- Cr5SBr8 (space group C2/m), element: Cr: r2SCAN+U (U by linear response) band gap by r2SCAN+U, with its own U and no V 3.25 eV